{"compound": "Y₆Pt₂S", "space_group": "P2₁/c", "method": "DFT-r2SCAN", "calculated energy gap including spin-orbit interaction [eV]": 0.00}
{"compound": "AuAsTe", "space_group": "Cm", "method": "DFT-HSE06", "calculated energy gap including spin-orbit interaction [eV]": 0.00}